{"compound": "YCo2Si2", "space_group": "I4/mmm", "system": "averaged over orientations, single crystal with fully diffuse surfaces", "method": "r2SCAN with spin–orbit coupling + a Boltzmann size-effect model", "remark": "not checked against measurements; its bulk resistivity comes from a calculation that missed its lab check", "square-wire resistivity at 295 K (5 nm wide) [μΩ cm]": 45.5, "square-wire resistivity at 295 K (10 nm wide) [μΩ cm]": 29.5, "square-wire resistivity at 295 K (20 nm wide) [μΩ cm]": 21.3, "square-wire resistivity at 295 K (50 nm wide) [μΩ cm]": 16.5}
{"compound": "gas-phase protolysis Rh(C2H4)2Cp + HCl → Rh(C2H4)2Cl + CpH", "method": "transition-state theory with Eckart tunneling on ωB97M-V//ωB97X-D3(BJ)", "remark": "this method missed its lab check on rates; a lower saddle may exist", "log10 of the rate constant in cm³ molecule⁻¹ s⁻¹ (100 °C, high-pressure limit)": -28.4, "log10 of the rate constant in cm³ molecule⁻¹ s⁻¹ (200 °C, high-pressure limit)": -25.2, "log10 of the rate constant in cm³ molecule⁻¹ s⁻¹ (300 °C, high-pressure limit)": -23.2, "log10 of the rate constant in cm³ molecule⁻¹ s⁻¹ (400 °C, high-pressure limit)": -21.7}
{"compound": "amorphous indium gallium zinc oxide with an atomic ratio of In:Ga:Zn = 2:1:2", "system": "In atom (bonded to 5 O; 2.52 Å from the defect) at an O vacancy holding one H (charge -1; as H on metal; the missing O was bonded to 1 In, 1 Ga and 2 Zn; nearest metals Ga at 1.5 Å, In at 1.9 Å, Zn at 2.2 Å, In at 3.0 Å and In at 3.6 Å)", "method": "LAK on r2SCAN geometries", "remark": "such values missed their lab check, which had only other elements; a learned potential made the glass; metals trap two of the electrons, and in HSE06 such forms are almost never as stable as charge +1; the sign means little, as η is near 1", "quadrupole coupling C_Q of ¹¹⁵In [MHz]": -329}
{"compound": "a-Al2O3 (7.2 OH/nm²)", "system": "reaction O-H* + InMe3 → O-InMe2* + CH4 (InMe3 = trimethylindium), 1.11 nm² cell, gas at 10 Pa", "method": "transition-state theory on optB88-vdW//r2SCAN+rVV10", "remark": "r2SCAN+rVV10 missed its lab check on sticking probabilities; includes a surface proton's move; one patch of a glass that a learned potential made; the slab has a lower form; with estimated vibrations", "Arrhenius activation energy of the reaction from the adsorbed state (250 °C) [eV]": 0.24, "log10 of the rate constant of the reaction from the adsorbed state in s⁻¹ (250 °C)": 10.7}